First-principles data

monoclinic HfO2, complex of a missing O atom and substitutional Ti on the Hf site, charge -2, spin 1, on the O site with 4 Hf at a mean 2.20 Å, about C1 symmetry, nucleus: Hf with 6 O at 2.05 to 2.26 Å, 3.25 Å from the atom with the most spin; HSE (remark: hardly checked against measurements for such a metal; the isotropic part lacks core polarization); ¹⁷⁷Hf isotropic hyperfine parameter a_iso -8.16 MHz; ¹⁷⁷Hf dipolar HFC A_dip (A∥ = A_iso + 2A_dip) 0.86 MHz